First-principles data

Compound	Case	Method	Remark	Oxygen-17 quadrupolar coupling C_Q [MHz]
low-density a-InGaZnO$_{4}$ (ρ = 5.53 g/cm³)	O atom (bonded to 1 In, 2 Ga and 1 Zn at 1.88 to 2.16 Å), defect-free quenched configuration #3	r2SCAN with semicore states	such values missed their lab check; a learned potential made the glass	2.25